Crystal & Case & Theory & Remark & Decimal logarithm of the lowest-barrier N2 hopping rate per second at 100 °C, charge 0 & Decimal logarithm of the lowest-barrier N2 hopping rate per second at 250 °C, charge 0 & Decimal logarithm of the lowest-barrier N2 hopping rate per second at 400 °C, charge 0 \\
\hline
an interstitial N2 molecule in amorphous In2O3 & mean over sites beside voids & HSE06 + transition-state theory with r2SCAN prefactors & a learned potential made the glass; not checked against measurements; a lower hop is often missed; one hop doesn't show how mobile it is & -7.2 & -1.6 & 1.5 \\